Simulation summary

Task: estimate the DFT (PBE) result for the (110) surface of TaNbRu2 (P4/mmm) (8.7 Å thick film).
Answer: electron work function 4.63 eV

Q: What does r2SCAN+D3(BJ) give for the (100) surface of Sr2Pb3 (P4/mbm) (8.4 Å thick film)?
A: The electron work function is 3.30 eV.

Q: What does DFT (PBEsol) give for the (100) surface of Ti2GeSi3 (C2) (8.4 Å thick film)?
A: The electron work function is 4.27 eV.

Task: estimate the DFT (PBEsol) result for the (001) surface of TaP4 (C2/c) (11.1 Å thick film).
Answer: electron work function 4.90 eV

Task: estimate the SCAN result for a (110) film of NaBi (about 12 Å thick ({100} on the underlying cubic axes), with Cd for the outermost Na).
Answer: electron work function 4.52 eV

Q: What does DFT (PBEsol) give for the (110) surface of Ga2Cu (Fm-3m) (6.1 Å thick film)?
A: The electron work function is 4.49 eV.

Task: estimate the optB88-vdW result for the (111) surface of Rb2SbCl6 (Fm-3m) (11.7 Å film).
Answer: electron work function 5.49 eV

Task: estimate the DFT (PBEsol) result for the (010) surface of Ni2GeSi (Pmc21) (16.9 Å film).
Answer: electron work function 4.47 eV